First-principles data

Task: estimate the DFT-PBEsol result for CaLaSe$_{2}$ (space group P4/mmm, no. 123).
Answer: lowest Γ-point phonon frequency excluding acoustic modes (imaginary reported as negative) 79.03 1/cm

Q: What does PET-OMat-S (machine-learned potential) give for IrNiCu$_{5}$ (space group Cm, no. 8)?
A: The lowest Γ-point phonon frequency excluding acoustic modes (imaginary reported as negative) is 83.83 1/cm.

Q: What does MACE-MPA-0 (machine-learned potential) give for LaBiAl$_{2}$O$_{6}$ (space group P$\bar{3}$m1, no. 164)?
A: The lowest Γ-point phonon frequency excluding acoustic modes (imaginary reported as negative) is 66.83 1/cm.

Q: What does SevenNet-0 (machine-learned potential) give for FeCo$_{2}$Ni$_{9}$ (space group P4/mmm, no. 123)?
A: The lowest Γ-point phonon frequency excluding acoustic modes (imaginary reported as negative) is 95.44 1/cm.

Q: What does DFT-PBEsol give for Mg$_{2}$BeCd$_{3}$Se$_{6}$ (space group P3m1, no. 156)?
A: The lowest Γ-point phonon frequency excluding acoustic modes (imaginary reported as negative) is 24.53 1/cm.

Task: estimate the PET-OMAD-S (machine-learned potential) result for TaNbC2 (space group P-6m2) (at 5 GPa).
Answer: lowest Γ-point phonon frequency excluding acoustic modes (imaginary reported as negative) 153.2 1/cm

Task: estimate the MACE-MPA-0 (machine-learned potential) result for CdPbAs$_{2}$ (space group Ama2, no. 40).
Answer: lowest Γ-point phonon frequency excluding acoustic modes (imaginary reported as negative) 34.18 1/cm

Q: What does PET-OMat-S (machine-learned potential) give for Ti$_{3}$Nb$_{4}$N$_{7}$ (space group R$\bar{3}$m, no. 166)?
A: The lowest Γ-point phonon frequency excluding acoustic modes (imaginary reported as negative) is 75.58 1/cm.

Task: estimate the MACE-MPA-0 (machine-learned potential) result for Nb$_{4}$W$_{2}$CoPt (space group R$\bar{3}$m, no. 166).
Answer: lowest Γ-point phonon frequency excluding acoustic modes (imaginary reported as negative) 97.31 1/cm

Task: estimate the DFT (r2SCAN) result for SrY$_{4}$Ag$_{5}$ (space group P4/mmm, no. 123).
Answer: lowest Γ-point phonon frequency excluding acoustic modes (imaginary reported as negative) 34.06 1/cm

Q: What does PET-OMat-S (machine-learned potential) give for Ta2MnNi (space group P4/mmm)?
A: The lowest Γ-point phonon frequency excluding acoustic modes (imaginary reported as negative) is 91.77 1/cm.

Q: What does EAM (force field) give for Pd$_{4}$Ag$_{5}$ (space group C2/m, no. 12)?
A: The lowest Γ-point phonon frequency excluding acoustic modes (imaginary reported as negative) is 67.17 1/cm.

Q: What does MACE-MPA-0 (machine-learned potential) give for ZnSnSeTe (space group I$\bar{4}$m2, no. 119)?
A: The lowest Γ-point phonon frequency excluding acoustic modes (imaginary reported as negative) is -90.65 1/cm.

Q: What does DFT-PBEsol give for Na3CaYS4 (space group P-43m) (on the lattice of Na3CaYSe4)?
A: The lowest Γ-point phonon frequency excluding acoustic modes (imaginary reported as negative) is 86.51 1/cm, the average electronic part of the relative permittivity is 3.915, the directionally averaged long-wavelength refractive index is 1.979 and the linear birefringence (e-ray index minus o-ray index) is 0.000.

Q: What does MACE-MPA-0 (machine-learned potential) give for Co3Ga2B2 (space group Cmmm)?
A: The lowest Γ-point phonon frequency excluding acoustic modes (imaginary reported as negative) is 81.02 1/cm.

Q: What does MACE-MPA-0 (machine-learned potential) give for Ru$_{3}$Ni$_{2}$Co$_{2}$ (space group C2/m, no. 12)?
A: The lowest Γ-point phonon frequency excluding acoustic modes (imaginary reported as negative) is 115.7 1/cm.